DFT results

We ran B2GP-PLYP-D3(BJ)//ωB97X-D3(BJ) on the dissociative (e,2e) reaction of gas-phase CoH leading to H⁺ and atomic Co (remark: not checked against measurements; the double hybrid and the other functionals disagree; spin-contaminated; an electronic state is unsure) and found that its thermochemical threshold energy at 0 K is 15.42 eV.

We ran ωB97X-D3(BJ) on gaseous CoCl2(AsH3)⁻ (triplet, anion of: (arsine)dichlorocobalt) and found that its zero-point energy is 0.700 eV, its lowest harmonic wavenumber is 18 cm-1 and its highest harmonic wavenumber is 2239 cm-1.

We ran r2SCAN+rVV10 on the reaction [C4H9N]H* + HfCl4 → [C4H9N]HfCl3* + HCl at a full inhibitor layer of butylamine (bound by BuNH2 → C4H10N* + ½ H2; 6.1 per nm²) on clean W(110) surface (1.48 nm² cell) (remark: not checked against measurements; from a constrained structure, not a true saddle) and found that its transition-state energy (relative to the separated reactants) is 3.92 eV and its activation barrier (from the adsorbed state) is 4.26 eV.

We ran RPBE//rev-vdW-DF2 on the reaction Ru(PhEt)(chd)(g) + 22 O3(g) → Ru(s) + C6H6(g) + 8 CO2(g) + 22 O2(g) + 6 H2O(g) (PhEt: ethylbenzene, chd: 1,3-cyclohexadiene) (remark: this method missed its lab check, putting depositions too far uphill) and found that its electronic reaction energy is -78.22 eV, its reaction free energy with each gas at 1 bar (200 °C) is -87.68 eV, its reaction free energy with each gas at 1 bar (300 °C) is -89.73 eV and its reaction free energy with each gas at 1 bar (400 °C) is -91.72 eV.

We ran r2SCAN+rVV10 on the band of the Si-O stretch of OH bonded to Si (mixed with the bend of OH bonded to Si; motion of the slab's own bonds; 4 modes per cell) at the reacting site before the step O-H* + HfCp(NMe2)3 → O-Hf(C5H5)(NMe2)2* + HNMe2 on alpha-cristobalite SiO2 (101) surface carrying 4.9 × 10¹⁴ single silanols/cm² (1.6 nm² cell) and found that its mean length of the stretching bonds is 1.630 Å, its Cartesian force constant between the bond's two atoms (along the bond) is 26.2 eV/Å² and its share of the named motion in the band is 59 %.

We ran transition-state theory on HSE06-D3(BJ)//r2SCAN+rVV10 on the reaction O-H* + Hf(MeCp)2Me(OMe) → O-Hf(MeCp)2Me* + MeOH (Hf(MeCp)2Me(OMe) = methoxo(methyl)bis(methylcyclopentadienyl)hafnium) on amorphous Ta2O5 with 4.7 OH per nm² (1.27 nm² cell, gas at 10 Pa) (remark: r2SCAN+rVV10 missed its lab check on sticking probabilities; one patch of a glass that a learned potential made; the adsorbed molecule has a nearly broken bond; the slab has a lower form; with estimated vibrations) and found that its log10 of the rate constant of the reaction from the adsorbed state in s⁻¹ (250 °C) is 6.9.

When an O atom (bonded to Mo; accepting an H bond from O) of intact adsorbed MoO2Cl2 on amorphous HfO2 with 6.7 OH per nm² (coverage 0.84 per nm²) is calculated with r2SCAN ΔSCF on r2SCAN+rVV10 geometries (remark: its lab check passed, but had no case like this; one small patch, and a learned potential made the glass), the initial-state part of the O 1s shift (relative to the substrate's own line) is 1.68 eV.

When the reaction Ni(iPr-dad)* + O* → Ni(CH3CH(CH3)NCHCHNC(CH3)CH3)* + OH* on Ni(111) (iPr-dad: 1,4-diisopropyl-1,4-diazabutadiene) is calculated with rev-vdW-DF2 (remark: this method puts whole depositions too far uphill), the reaction energy (each species adsorbed separately) is 0.20 eV.

We ran r2SCAN on r2SCAN+rVV10 geometries on an O atom (bonded to N, and to Al of the surface) of intact adsorbed N2O on amorphous Al2O3 with 7.2 F per nm² (coverage 0.90 per nm²) (remark: one small patch, and a learned potential made the glass; the surface is metastable, as it has a lower form) and found that its Bader charge of O (ground state) is -0.48 e, its Bader charge of O (with the core hole, counting its charge) is -0.28 e and its adsorbate's gain of Bader electrons with the core hole (which overstates the charge transfer) is 0.12.

When Cl_Se point defect in 1L Janus MoSSe (2H), free-standing is calculated with dielectric-dependent range-separated hybrid r2SCAN (remark: a further charge may be stable), the most stable charge with Fermi level in mid gap is 1 e, the highest stable charge is 1 e and the lowest stable charge is -1 e.

When interstitial H in amorphous In-Ga-Zn oxide (In:Ga:Zn = 1:2:1) (171-atom sample no. 8) is calculated with r2SCAN + transition-state theory (remark: a learned potential made the glass; not checked against measurements), the ratio of the proton's diffusivity to the deuteron's (at 100 °C) is 3.8, the ratio of the proton's diffusivity to the deuteron's (at 200 °C) is 2.4, the ratio of the proton's diffusivity to the deuteron's (at 300 °C) is 1.9 and the ratio of the proton's diffusivity to the deuteron's (at 400 °C) is 1.7.

When the aqueous cleavage of the Ga-N bond of Ga(OH)2(H2O)-NHGa(OH)2(H2O) (a cluster model of GaN) by oxalic acid (3 further explicit waters, etchant at 1 mol/L, a path on which the metal first binds the new group) is calculated with LC-ωPBE-D3(BJ)/SMD//B3LYP-D4 (remark: this method missed its lab check; includes the metal's uptake of water; the metal may hold too few waters; forms with a further bridge, which can be much lower, were left out), the Gibbs energy of the reactant complex relative to the separated reactants (25 °C) is -8.3 kJ/mol, the Gibbs energy of the first intermediate relative to the separated reactants (with the bond whole and a new group other than water on the metal, 25 °C) is -20.9 kJ/mol, the Gibbs energy of the second transition state relative to the separated reactants (Ga-O forms, 25 °C) is -10.5 kJ/mol, the Gibbs energy of the second intermediate relative to the separated reactants (with the bond whole and a new group other than water on the metal, 25 °C) is -61.4 kJ/mol and the Gibbs energy of the product complex relative to the separated reactants (25 °C) is -86.2 kJ/mol.

We ran BEEF-vdW on rev-vdW-DF2 geometries on an ordered monolayer of the thiol C6H6S (R-SH → RS* + ½ H2, R = phenyl) on bare Mo(110) surface (3.58 molecules per nm², 1 per cell) (remark: this kind of calculation missed its lab check; such changes were mostly too negative) and found that its change in work function on coating is -1.01 eV.

We ran rev-vdW-DF2 on B2 adsorbed on Si-terminated PtSi(011) (axes b < a < c) and found that its shortest bond from adsorbate B to surface Si is 1.98 Å, its shortest bond from adsorbate B to surface Pt is 2.26 Å and its B-B bond length within the adsorbate is 1.62 Å.

When an O atom (bonded to 1 Ga and 2 Zn at 1.81 to 1.93 Å) in amorphous InGaZnO_x (In/Ga/Zn molar ratio 5/1/3) (defect-free, quenched sample 2) is calculated with LAK on r2SCAN geometries (remark: such values missed their lab check; a learned potential made the glass), the quadrupole coupling C_Q of ¹⁷O is 3.14 MHz.

When Si solute atom at an N lattice site near the I2 SF on (0001) of aluminium nitride (P6_3mc) (charge -1) is calculated with HSE06 on r2SCAN geometries (remark: not checked against measurements), the segregation energy (on the site nearest the fault plane, negative if bound, from the side of the polar fault on which the guest's energy is lower) is -0.057 eV and the segregation energy (on the lowest site near the fault, negative if bound, from the side of the polar fault on which the guest's energy is lower) is -0.199 eV.